Calculated properties

C9H12N8 (space group P-1)
functional: r²SCAN+rVV10
average Bader volume of C: 7.6 Å³
average Bader volume of H: 4.7 Å³
average Bader volume of N: 16.7 Å³